DFT results

Within PBE+D3(BJ), Al3B5As8 [P3m1] is found to have an energy of formation of 0.23 eV per atom.

Sn6C5Ge [P3m1] was studied in PET-MAD-S 1.6 (machine-learned potential) (remark: doubtful: it includes the strain energy of another functional's geometry), where its energy of formation equals 0.73 eV per atom.

Within PBEsol+D3(BJ), SrCaH4 [Pmn21] (remark: doubtful: it includes the strain energy of another functional's geometry) is found to have an energy of formation of -0.65 eV per atom.

PbSiC2 [R3m] was studied in BLYP, where its energy of formation equals 0.82 eV per atom.